DFT results

When N18W (P-3, trigonal) is calculated with DFT-HSE06, the computed smallest direct band-gap energy Eg,dir is 2.73 eV.

We ran DFT-r2SCAN on Pr24Mg7Nb (P4/mmm) and found that its E_form is 0.0 eV/atom.